{"compound": "BaTi2O5", "space_group": "C2", "method": "r2SCAN", "dω/dP of the highest-frequency phonon [cm-1/GPa]": 2.6, "γ_i of the highest-frequency mode": 0.38, "minimum of −∂ln ω_i/∂ln V over modes with ω_i ≥ 50 cm-1": -0.52, "volumetric elastic modulus [GPa]": 129}
{"compound": "SrBiO3", "space_group": "R-3c", "system": "electrons", "method": "HSE06 with spin–orbit coupling", "Seebeck coefficient at 900 K and a carrier concentration of 1e+18 cm⁻³ [μV K⁻¹]": 7, "Seebeck coefficient at 900 K and a carrier concentration of 1e+19 cm⁻³ [μV K⁻¹]": 7, "Seebeck coefficient at 900 K and a carrier concentration of 1e+20 cm⁻³ [μV K⁻¹]": 7, "Seebeck coefficient at 900 K and a carrier concentration of 1e+21 cm⁻³ [μV K⁻¹]": 2}
{"compound": "kesterite-type Cu2ZnSnS4", "method": "r2SCAN", "temperature derivative of the conduction band minimum energy at 300 K without thermal expansion [meV/K]": -0.16, "zero-point shift ΔE_CBM excluding lattice expansion [meV]": -32, "electron–phonon renormalisation of the conduction band minimum at 300 K with fixed lattice parameters [meV]": -64}
{"compound": "ZnCrO4", "space_group": "Cmcm", "system": "evaluated at temperature T = 300 K", "method": "r2SCAN", "frequency below which phonons contribute 50% of κ_L in 100 nm grains [cm-1]": 86, "frequency below which phonons contribute 90% of κ_L in 100 nm grains [cm-1]": 214}
{"compound": "Ge3TeSe2", "space_group": "P3m1", "method": "r2SCAN+rVV10 and r2SCAN", "longitudinal e_max [C m⁻²]": 3.12, "maximum longitudinal piezoelectric strain coefficient [pC/N]": 96.1, "max. shear d coefficient [pC/N]": 185, "hydrostatic d coefficient magnitude [pC/N]": 46.8, "largest longitudinal piezoelectric voltage constant [mV m/N]": 159, "max. thickness-mode k² [%]": 29.6}
{"compound": "Ba3SrCa2Te6", "space_group": "C2/m", "method": "HSE06 with spin–orbit coupling", "Seebeck coefficient α at 900 K without doping [μV K⁻¹]": -294}
{"compound": "InGa7As8", "space_group": "F-43m", "system": "electrons", "method": "r2SCAN with spin–orbit coupling", "remark": "The undoped crystal's own electrons and holes change the coefficient by 10 μV/K or more up to 10¹⁸ per cm³ at 900 K, and the second set's often at heavier doping and lower temperature too. Those values hang on the gap, and on giving electrons and holes the same relaxation time. r2SCAN usually makes a gap too narrow. HSE06 gives these bands a gap of 1.00 eV", "peak τ-scaled power factor σS²/τ at 300 K [×10¹⁰ W/(m K² s)]": 0.79, "peak τ-scaled power factor σS²/τ at 600 K [×10¹⁰ W/(m K² s)]": 6.3, "peak τ-scaled power factor σS²/τ at 900 K [×10¹⁰ W/(m K² s)]": 21}
{"compound": "Mg2Ge3O8", "space_group": "C2/m", "system": "evaluated at temperature T = 600 K", "method": "r2SCAN", "lattice contribution to the thermal conductivity parallel to a [W/(m K)]": 6.6, "b-axis lattice thermal conductivity [W/(m K)]": 8.7, "c-axis phonon thermal conductivity k_ph [W/(m K)]": 11}